First-principles data

crystal & symmetry & case & theory & remark & result & lab value \\
\hline
W3Re & Immm & (010) surface, 6.6 Å film & MACE-MPA-0 (machine-learned potential) & - & specific surface energy 2.98 J/m2 & - \\
ordered Rb$_{0.5}$Na$_{0.5}$LiO & Pmn2$_1$, orthorhombic & - & DFT-PBEsol & - & V/N 15.7 Å³ per atom & - \\
Hf$_2$Zr$_2$AuCu & C2/m, monoclinic & (100) face, 22.5 Å film & DFT-PBE & - & theoretical band gap 0.00 eV & - \\
CoAl & Pmmn & (100) surface, 8.0 Å film & MACE-MPA-0 (machine-learned potential) & - & specific surface energy 1.82 J/m2 & - \\
Bi$_2$O$_2$Se & I4/mmm, tetragonal & (101) face, 7.5 Å film & DFT-PBE & - & specific surface energy 0.33 J/m2 & - \\
wurtzite BP & - & (10-10) face, 8.3 Å film & rSCAN & doubtful: it includes the strain energy of another functional's geometry & specific surface energy 1.60 J/m2 & - \\
ordered Mg$_{0.3}$Cd$_{0.5}$Hg$_{0.2}$S$_{0.2}$Se$_{0.8}$ & Pm, monoclinic & - & PET-OMAD-S (machine-learned potential) & - & aggregate shear-wave velocity V$_S$ 1.605 km/s; elastic-constant Debye temperature T$_D$ 179.8 K & - \\
rock-salt NbC & - & (110) face, 7.9 Å film & PET-OMAD-S (machine-learned potential) & - & specific surface energy 3.22 J/m2 & NbC (Fm-3m): mean surface energy 2.35 J/m² \\
ε-TaN & P-62m, hexagonal & (10-10) face, 15.1 Å film & AM05 & - & average DOS within approximately ±0.2 eV of the Fermi level 0.350 states/eV per atom & - \\
NiIr$_3$ & Pm-3m, cubic & - & DFT-PBE & - & mixing enthalpy (reference states: Ir and Ni, both in space group Fm-3m) 89.20 meV/atom; Hill-averaged Poisson ratio 0.283; polycrystalline longitudinal elastic wave velocity v$_l$ 5.139 km/s; aggregate shear-wave velocity V$_S$ 2.827 km/s; elastic-constant Debye temperature T$_D$ 391.0 K & - \\
PbBi & - & slab model of the (110) surface, about 12 Å thick ({100} on the underlying cubic axes) & DFT-PBE & - & electron work function 3.79 eV & - \\
α-Fe & - & (111) face, 7.2 Å film & DFT-PBEsol & - & spin polarization around the Fermi energy 1.59 %; largest local magnetic moment (spin contribution) 2.751 Bohr magnetons & - \\
L12 LaSn3 & Pm-3m & neutral La interstitial, 32-atom cell & DFT-PBEsol & - & maximum atomic displacement in the host lattice 0.636 Å & - \\
Al$_2$In$_4$SbAs$_4$P & P1, triclinic & - & DFT-PBEsol & - & density 5.000 g cm⁻³; average nearest-neighbor distance 2.496 Å; a 6.955 Å; cell length b 7.283 Å; unit-cell parameter c 7.293 Å; average distance from In to its 4 nearest neighbors 2.642 Å & - \\
ordered Zn$_{0.5}$Mg$_{0.5}$Se$_{0.5}$Te$_{0.5}$ & P3m1, trigonal & Va$_{\mathrm{Te}}^{×}$, 36-atom cell, from the pure elements & DFT-PBE & - & energy of formation 2.48 eV & - \\
BaCa3F4Cl4 & I4mm & - & DFT-PBE & - & CBM effective mass 0.69 m0 & - \\